Calculated properties

| Crystal | Symmetry | System | Theory | Remark | Result |
|---|---|---|---|---|---|
| TaAuAl | P4/nmm | (100) surface, 8.5 Å film | r2SCAN+SOC | - | work function 4.1 eV |
| orthorhombic MgPrPtIn3 | Pmma | - | MACE-MPA-0 (machine-learned potential) | - | modulus of rigidity (Hill average) 28.45 GPa; modulus of elasticity (Hill average) 74.95 GPa; Γ-point frequency of the computational cell's topmost phonon branch 319.5 cm-1; νH 0.318; polycrystalline longitudinal elastic wave velocity vl 3.576 km s⁻¹; transverse acoustic velocity vT in polycrystalline form 1.849 km s⁻¹ |
| MoSi2-type OsAl2 | - | (101) face, 8.9 Å slab | SevenNet-0 (machine-learned potential) | - | surface formation energy 1.8 J/m2 |
| hexagonal ordered ScTe0.5Se0.5 | P-6m2 | - | PET-OMat-S (machine-learned potential) | without LO-TO splitting | highest phonon wavenumber at q = 0 (without LO–TO splitting) 237 cm-1 |